First-principles data

Ga4SnSb2Te in I-42m, #121 by r²SCAN's bands fitted to HSE06's (with spin-orbit coupling) => bandgap of the input band structure (HSE06 with SOC) 0.63 eV
BaLa2ZnS5 in I4/mcm, #140 by Boltzmann equation in r²SCAN => fraction of the phonon thermal conductivity carried by interband tunneling at 300 K (r2SCAN BTE) 18.24 %, lattice thermal conductivity anisotropy ratio κ_max/κ_min at 300 K (BTE, r2SCAN) 1.01, lowest directional κL at 300 K (r2SCAN, phonon BTE) 1.39 W/(m·K), ⟨Γ/ω⟩ (phonon BTE, r2SCAN, 300 K) 3.43 %, orientation-averaged phonon thermal conductivity at 300 K from r²SCAN Boltzmann transport calculations 1.39 W/(m·K)
(102) Mg2InSbN4 surface in I-42m, #121 by DFT (r2SCAN) => specific surface energy 1.8 J m-2
BePt4S5 in P42/m, #84 by DFT (r2SCAN) => K0 125 GPa
(10-1) IrV7O16 surface in Imm2, #44 by DFT (r2SCAN) => specific surface energy 0.8 J m-2
Lu3InO6 in R-3, #148, wavelength: 193, thickness: 1200, diameter: 40, bias: 3, gap: HSE06, bands: semilocal by AMSET (on r²SCAN's bands) => photodiode electron mobility μn 128.6 cm²/(V s), photodiode hole mobility μh 4.5 cm²/(V s)
Zr6InSb in Pm-3, #200 by DFT (r2SCAN) => average volume per atom 22 Å3/atom
MgGa2GeN4 in I-42m, #121 by DD-r²SCANH with spin-orbit coupling => DD-r²SCANH Eg(min. direct) − Eg(fundamental) 0.00 eV